GGA-PBE run on Ba2SrTi3O9 (space group Cmmm) finished: formation energy from the elements = -3.13 eV per atom
GGA-PBEsol run on ZrTi₃Nb₂N₆ (zirconium titanium niobium nitride) (space group P4/mmm) finished: formation energy from the elements = -1.66 eV per atom
rSCAN run on SnC₅ (tin carbide) (space group P3m1) (remark: doubtful: it includes the strain energy of another functional's geometry) finished: formation energy from the elements = 1.19 eV per atom
r²SCAN run on NbAl5 (space group P6322) finished: formation energy from the elements = -0.23 eV per atom